With r2SCAN, we obtain for Ag8ZnGa2 (C2/m) an electric field gradient (EFG) Vzz at zinc nuclei of -0.54 ×10²¹ V/m², a Zn-site field-gradient asymmetry parameter of 1, a magnitude of the Zn quadrupole coupling constant of 1.60 MHz, a position of the highest-frequency peak in the zinc NQR spectrum of 0.424 MHz, an electric field gradient (EFG) Vzz at gallium nuclei of -2.24 ×10²¹ V/m² and a Ga-site field-gradient asymmetry parameter of 0.17.
Calculations on C8H7CoN3O2S2 (P-1) with r²SCAN+rVV10 yield an n-type DOS effective mass of 14 m₀, a Nc at 300 K of 1.3e+21 per cm³, an energy of the next same-spin conduction band above the lowest conduction band of 0.07 eV, a mh of 5.4 m₀, an in-plane mh* of 3.6 m₀ and a DOS effective mass m*_DOS (holes) of 7.2 m₀.
Calculations on RbKV2Cl8 (R-3) with HSE06 yield a calculated band gap of 3.6 eV.
Calculations on GeSiON2 (Cm) with r2SCAN yield an elastic stiffness constant C11 of 218 GPa, an elastic stiffness constant C12 of 75.0 GPa, an elastic stiffness constant C13 of 28.0 GPa, an elastic stiffness constant C22 of 258 GPa, an elastic stiffness constant C23 of 46.7 GPa and an elastic stiffness constant C33 of 297 GPa.